First-principles data

According to optB88-vdW//r²SCAN+rVV10, the reaction C3H4F3S* → C3H3F3 + S* + H* at a full inhibitor layer of CF3C2H4SH (bound by CF3C2H4SH + OH* → C3H4SF3* + H2O; 3.3 per nm²) on a-HfO₂ (6.7 OH/nm²) (slab cell with a surface area of 1.19 nm²) (remark: r2SCAN+rVV10 missed its lab check on layers' densities and losses; one patch of a glass that a learned potential made) has an activation barrier of 1.86 eV, a reaction energy ΔE, products in the adsorbed state of 1.33 eV, a reaction energy to the separated products of 2.12 eV and an energy cost of desorbing the volatile by-product of 0.79 eV. At the RPBE//r²SCAN+rVV10 level, the reaction RuEt(CO)2* + H2 → RuH(CO)2* + C2H6 on TiN(111), with a full layer of O in the places of the next N, and H on one O in three, carrying the product of O-H* + RuCpEt(CO)2 → O-RuEt(CO)2* + CpH (slab cell with a surface area of 0.93 nm²) (remark: not checked against measurements; a higher saddle may lie on the way; the precursor's own reaction is doubtful) shows a reaction barrier from the adsorbed state of 1.28 eV and a transition-state energy relative to the separated reactants of 1.31 eV.